Simulation summary

According to DFT-HSE06, a nearest-neighbor Si_Hf–Vac_O pair in o-HfO2 (Pca2_1) (charge -1, spin 1/2, on the O site with 3 Hf at a mean 2.10 Å, about C1 symmetry, nucleus: O with 3 Hf at 2.02 to 2.09 Å, 3.05 Å from the atom with the most spin) (remark: the electron may be partly the host's own) has an oxygen-17 hyperfine interaction tensor eigenvalue closest to zero of -11.7 MHz, a ¹⁷O A-tensor eigenvalue of intermediate magnitude of -11.7 MHz, a ¹⁷O A-tensor eigenvalue of largest magnitude of -16.1 MHz and a core-polarisation term of the isotropic ¹⁷O HFCC of 0.77 MHz.